Formula & Symmetry & System & Method & Electronic DOS in a window of about ±0.2 eV centered on the Fermi energy [states/eV per atom] \\
\hline
Mg2YPd2 & I4/mmm & on the lattice of Mg2YNi2 & AM05 & 0.477 \\